- thermal Ir ALD recipe on Ir(211) with Ir(HFAC)(CO)2 dosed first and HCOOH second, doses: 10 Pa for 2 s then 100 Pa for 10 s, with 5 s purges, hfac: hexafluoroacetylacetonate: a mean-field microkinetic model on r2SCAN+rVV10//rev-vdW-DF2 (worse than guessing on published processes) (remark: this model missed its lab check; every site acts as a step edge in the model; the precursor already loosens a ligand as it lands; the model has no sink for the precursor's carbon, so any that stays limits growth; self-limited growth, with solid C favoured) net Ir atom uptake per ALD cycle at 300 °C 5.5 atoms/nm²